Au4Al4TeSe7 in Pm was studied in SevenNet-l3i5 (machine-learned potential) (remark: without LO-TO splitting), where its top optical phonon equals 350 cm⁻¹.